We ran transition-state theory on r2SCAN+rVV10 on the reaction [C5H13O2Si]* + Mo(cht)(CO)3 → [C5H13O2Si]Mo(cht)(CO)2* + CO (Mo(cht)(CO)3 = tricarbonyl(cycloheptatriene)molybdenum) at a full inhibitor layer of trimethoxy(propyl)silane (bound by Si(nPr)(OMe)3 + H* → SiC5H13O2* + CH4O; 2.8 per nm²) on amorphous SiO2 with 4.1 OH/nm² (surface cell area 1.45 nm², p = 10 Pa) (remark: not checked against measurements; an unconfirmed saddle; one patch of a glass that a learned potential made; the slab has a lower form; with estimated vibrations) and found that its Arrhenius E_a of the reaction from the adsorbed state at 250 °C is 1.81 eV, its log10 of the forward prefactor in s⁻¹ at 250 °C, with the adsorbed state as the initial state is 12.6, its log10 k_fwd (k_fwd in s⁻¹, adsorbed reactant) at 250 °C is -4.8, its log10(k_−1/s⁻¹) for the reverse step at 250 °C is 11.6 and its log10 of the reaction probability at 250 °C is -18.1.